DFT results

ordered W0.75Mo0.25 [Cm] | r²SCAN | avg. Bader charge (W): -0.05 e | avg. Bader charge (Mo): 0.14 e
Al9CaY2 [R-3m] | r²SCAN | avg. Bader charge (Ca): 1.32 e | avg. Bader charge (Y): 1.39 e | avg. Bader charge (Al): -0.46 e
Pd12Bi3Te [P4/mmm] | r²SCAN | avg. Bader charge (Pd): -0.18 e | avg. Bader charge (Bi): 0.68 e | avg. Bader charge (Te): 0.16 e
Ba2YFeO5 [Cmc21] | r²SCAN+U | avg. Bader charge (Ba): 1.55 e | avg. Bader charge (Y): 2.15 e | avg. Bader charge (Fe): 1.72 e | avg. Bader charge (O): -1.39 e
Bi4La2Sn [I4/mmm] | r²SCAN+rVV10 | avg. Bader charge (La): 1.46 e | avg. Bader charge (Sn): -0.34 e | avg. Bader charge (Bi): -0.64 e
B2HfRh5Y2 [P4/mbm] | r²SCAN | avg. Bader charge (Y): 1.71 e | avg. Bader charge (Hf): 1.61 e | avg. Bader charge (Rh): -0.92 e | avg. Bader charge (B): -0.21 e
Be2GeHo2O7 [P-421m] | r²SCAN | avg. Bader charge (Ho): 2.25 e | avg. Bader charge (Be): 1.75 e | avg. Bader charge (Ge): 2.49 e | avg. Bader charge (O): -1.50 e
Ag2CuMg4 [R-3m] | r²SCAN | avg. Bader charge (Mg): 1.49 e | avg. Bader charge (Cu): -1.33 e | avg. Bader charge (Ag): -2.32 e
AgBrH [Fmmm] | r²SCAN+rVV10 | avg. Bader charge (Ag): 0.43 e | avg. Bader charge (H): -0.01 e | avg. Bader charge (Br): -0.43 e
C26H36MnN2O14 [P-1] | r²SCAN+rVV10 | avg. Bader charge (N): -1.33 e | avg. Bader charge (H): 0.32 e | avg. Bader charge (Mn): 1.59 e | avg. Bader charge (C): 0.28 e | avg. Bader charge (O): -1.27 e
Ag2MnSnTe4 [Pmn21] | r²SCAN+rVV10 | avg. Bader charge (Ag): 0.14 e | avg. Bader charge (Mn): 0.96 e | avg. Bader charge (Sn): 0.83 e | avg. Bader charge (Te): -0.52 e
CS2V6 [C2/m] | r²SCAN | avg. Bader charge (V): 0.81 e | avg. Bader charge (C): -1.80 e | avg. Bader charge (S): -1.52 e
Ag5F8Sc [C2] | r²SCAN | avg. Bader charge (Ag): 0.77 e | avg. Bader charge (Sc): 2.23 e | avg. Bader charge (F): -0.76 e
BNiRh [F-43m] | r²SCAN | avg. Bader charge (Ni): 0.20 e | avg. Bader charge (Rh): -0.20 e | avg. Bader charge (B): -0.01 e
C3PZr4 [P63/mmc] | r²SCAN | avg. Bader charge (Zr): 1.93 e | avg. Bader charge (C): -2.07 e | avg. Bader charge (P): -1.52 e
Cu2GdLuO2Te2 [P4mm] | r²SCAN | avg. Bader charge (Gd): 2.03 e | avg. Bader charge (Lu): 2.12 e | avg. Bader charge (Cu): 0.24 e | avg. Bader charge (O): -1.40 e | avg. Bader charge (Te): -0.91 e
C8Cs4N8S8U [P4/n] | r²SCAN+rVV10 | avg. Bader charge (Cs): 0.87 e | avg. Bader charge (U): 2.74 e | avg. Bader charge (C): 0.48 e | avg. Bader charge (N): -1.45 e | avg. Bader charge (S): 0.20 e
CaZr(BO3)2 (calcium zirconium borate) [R-3] | r²SCAN | avg. Bader charge (Ca): 1.67 e | avg. Bader charge (Zr): 2.77 e | avg. Bader charge (B): 2.42 e | avg. Bader charge (O): -1.55 e
AuLa4Pt3 [Pmm2] | r²SCAN | avg. Bader charge (La): 1.51 e | avg. Bader charge (Pt): -1.56 e | avg. Bader charge (Au): -1.36 e
Ca2Ni3IrGe4 [P-4m2] | r²SCAN | avg. Bader charge (Ca): 1.40 e | avg. Bader charge (Ni): -0.40 e | avg. Bader charge (Ir): -1.01 e | avg. Bader charge (Ge): -0.15 e
tetragonal MoO6Pr2 [I41/acd] | r²SCAN | avg. Bader charge (Pr): 2.24 e | avg. Bader charge (Mo): 2.75 e | avg. Bader charge (O): -1.21 e
CoN2OSr3 [P4/mmm] | r²SCAN | avg. Bader charge (Sr): 1.48 e | avg. Bader charge (Co): 0.41 e | avg. Bader charge (O): -1.53 e | avg. Bader charge (N): -1.66 e
AsKO5Sn [Pna21] | r²SCAN | avg. Bader charge (K): 0.89 e | avg. Bader charge (Sn): 2.63 e | avg. Bader charge (As): 2.85 e | avg. Bader charge (O): -1.27 e
Pd8Zr [I4/mmm] | r²SCAN | avg. Bader charge (Zr): 1.86 e | avg. Bader charge (Pd): -0.23 e
Cu5Ni2Rh [C2/m] | r²SCAN | avg. Bader charge (Ni): 0.01 e | avg. Bader charge (Rh): -0.35 e | avg. Bader charge (Cu): 0.06 e
C4H10N8NiS2 [C2/c] | r²SCAN+rVV10 | avg. Bader charge (Ni): 1.00 e | avg. Bader charge (C): 1.37 e | avg. Bader charge (N): -1.29 e | avg. Bader charge (H): 0.45 e | avg. Bader charge (S): -0.31 e
Al2AuFe [P4/mmm] | r²SCAN | avg. Bader charge (Fe): -1.81 e | avg. Bader charge (Au): -1.67 e | avg. Bader charge (Al): 1.74 e
CrMnNi4Sn2 [R-3m] | r²SCAN | avg. Bader charge (Cr): 0.74 e | avg. Bader charge (Mn): 0.67 e | avg. Bader charge (Ni): -0.46 e | avg. Bader charge (Sn): 0.21 e
Ba2O8P2Pd [C2/m] | r²SCAN | avg. Bader charge (Ba): 1.69 e | avg. Bader charge (Pd): 0.98 e | avg. Bader charge (P): 3.85 e | avg. Bader charge (O): -1.51 e
LiSr2CuAs2 [P-6m2] | r²SCAN | avg. Bader charge (Li): 0.84 e | avg. Bader charge (Sr): 1.41 e | avg. Bader charge (Cu): -0.10 e | avg. Bader charge (As): -1.78 e
Mg2N4NbSc [P2/m] | r²SCAN | avg. Bader charge (Mg): 1.72 e | avg. Bader charge (Sc): 1.89 e | avg. Bader charge (Nb): 2.42 e | avg. Bader charge (N): -1.94 e
cubic perovskite rubidium zinc fluoride | r²SCAN | avg. Bader charge (Rb): 0.90 e | avg. Bader charge (Zn): 1.51 e | avg. Bader charge (F): -0.81 e